Computed values

We ran LAK on Au2SeSO8 (space group P-4) (remark: doubtful: it includes the strain energy of another functional's geometry) and found that its mixing enthalpy with respect to I-4 AuSO4 and I-4 AuSeO4 is 2.810 meV atom⁻¹.